Simulation summary

With r2SCAN+rVV10, we obtain for a neutral In-on-Te antisite (site 4 of 6) in a sheet of BiIn2SbTe6 (20-atom cell) (remark: doubtful) a work function Φ of 4.83 eV.
Calculations on RuTa8 (1 1 0) [I4/mmm, no. 139] (13.8 Å thick) with PBEsol yield a work function Φ of 4.89 eV.
With HSE06, we obtain for the (010) surface of Sc5MoN6 [C2/m] (4.7 Å film) (remark: doubtful) a work function Φ of 2.24 eV.
With HSE06, we obtain for the (100) surface of VCoNi2Si5 [Imm2] (7.6 Å film) a work function Φ of 4.62 eV.
Calculations on a thin film exposing the (100) face of GaIr2Ta (~8 Å slab cut parallel to the {110} planes of the tetragonal parent structure) with LDA yield a work function Φ of 4.81 eV.
Calculations on Ga2RuY6 (10-10) [P-62m, no. 189] (6.7 Å thick) with PBEsol yield a work function Φ of 3.14 eV.
With HSE12, we obtain for the (11-20) surface of Fe3Ga2 [R-3m] (4.0 Å film) (remark: doubtful: the cells may be in different spin or electronic states, so their differences needn't come from the stated change) a work function Φ of 4.40 eV.
With LDA, we obtain for CuZr4Se4S4 (0 0 1) [F-43m, no. 216] (15.6 Å thick) a work function Φ of 4.93 eV.
With r2SCAN, we obtain for Ru2Si (0 0 1) [C2/m, no. 12] (10.8 Å thick) a work function Φ of 4.59 eV.
Calculations on Ga2In2PSb3 (11-20) [R-3m, no. 166] (4.0 Å thick) with r2SCAN yield a work function Φ of 4.74 eV.
Calculations on Co4Rh2Ir (1 0 0) [C2/m, no. 12] (4.2 Å thick) with r2SCAN yield a work function Φ of 4.60 eV.
With r2SCAN, we obtain for a (110) film of LaY4Au5 (about 10 Å thick, with Ag for the outermost Au) a work function Φ of 3.27 eV.
Calculations on the (11-20) surface of Sc4InAl [P-6m2] (4.9 Å film) with r2SCAN yield a work function Φ of 3.52 eV.
With r2SCAN, we obtain for the (110) surface of Zr2Pt3Si4 [Cmce] (5.1 Å film) a work function Φ of 4.54 eV.
With r2SCAN-L, we obtain for NbZrO4 (0 0 1) [C2/m, no. 12] (6.4 Å thick) (remark: doubtful: a missing or small moment may come from starting with too little spin, or none) a work function Φ of 2.11 eV.
With r2SCAN+rVV10, we obtain for a 2D sheet of MoWS2Te2 [Pm, no. 6] (2-layer stack) (remark: doubtful) a work function Φ of 5.93 eV.
Calculations on AlZnAu2La (1 0 0) [I-4m2, no. 119] (6.3 Å thick) with r2SCAN+SOC yield a work function Φ of 3.82 eV.
With HSE06, we obtain for ThSe (1 1 0) [Pm-3m, no. 221] (5.1 Å thick) a work function Φ of 2.41 eV.
With HSE06, we obtain for Ti2Ge (10-10) [P-62m, no. 189] (11.9 Å thick) a work function Φ of 3.87 eV.
Calculations on AlNi2Mg (1 1 0) [Fm-3m, no. 225] (10.3 Å thick) with BLYP yield a work function Φ of 3.88 eV.
With WC, we obtain for the (110) surface of La2PAs [P4/mmm] (12.1 Å film) a work function Φ of 3.54 eV.
With r2SCAN, we obtain for CuCoRu (10-10) [P-3m1, no. 164] (8.9 Å thick) (remark: doubtful) a work function Φ of 4.56 eV.
With r2SCAN, we obtain for neutral v_Nb in a sheet of AgNbTaS4 (28 atoms/cell) (remark: doubtful) a work function Φ of 6.19 eV.
Calculations on the (010) surface of Pd4Au3Sn2 [C2/m] (8.3 Å film) with PBEsol yield a work function Φ of 4.84 eV.